Calculated properties

SevenNet-l3i5 (machine-learned potential) gives Ce2GaAl4Si (space group Amm2) (remark: doubtful: it relaxed to a cell whose proportions differ from the given one's by over 8%) an energy of formation of -0.49 eV per atom. MACE-MPA-0 (machine-learned potential) gives Sr₄TiGeO₈ (space group #65) an energy of formation of -2.90 eV per atom. SOGGA predicts that SrAg2SiTe4 (space group I222) has an energy of formation of -0.41 eV per atom. r2SCAN predicts that Mg₃SSe₂ (space group #71) has an energy of formation of -1.52 eV per atom. HSE06 gives intermetallic RhAg₂Cu₂Al₅ (space group #8) an energy of formation of -0.34 eV per atom. rMS-RPBEl gives intermetallic La₂NiZn₃ (space group #25) (remark: doubtful: it includes the strain energy of another functional's geometry) an energy of formation of -0.32 eV per atom. rSCAN gives barium magnesium nitride (Ba₂MgN₂) (space group #139) (remark: doubtful: it includes the strain energy of another functional's geometry) an energy of formation of -0.55 eV per atom. LDA gives intermetallic PtTi₄Al₅ (space group #83) (remark: doubtful: it includes the strain energy of another functional's geometry) an energy of formation of -0.49 eV per atom. r2SCAN gives niobium tin sulfide (NbSn₂S₆) (space group #148) (remark: doubtful: it includes the strain energy of another functional's geometry) an energy of formation of -0.68 eV per atom. TM gives Sr₁₀N₄SeS₃ (space group #1) (remark: doubtful: it includes the strain energy of another functional's geometry) an energy of formation of -1.25 eV per atom. r2SCAN gives zinc vanadium selenide (Zn₂VSe₄) (space group #82) an energy of formation of -0.69 eV per atom. r²SCAN+D3(BJ)-ATM gives Ti₄N₂O₅ (space group #108) an energy of formation of -2.75 eV per atom. MACE-MPA-0+D3(BJ) (machine-learned potential) predicts that strontium zirconium lead oxide (Sr₂ZrPbO₆) (space group #53) has an energy of formation of -2.73 eV per atom. r2SCAN gives BaCaTi2O6 (space group Cm) an energy of formation of -3.44 eV per atom. RPA@r²SCAN gives lithium ruthenium oxide (LiRuO₃) (space group #161) an energy of formation of -1.28 eV per atom. HSE06 predicts that Au6InSn2 (space group C2/m) (remark: doubtful: it includes the strain energy of another functional's geometry) has an energy of formation of -0.07 eV per atom.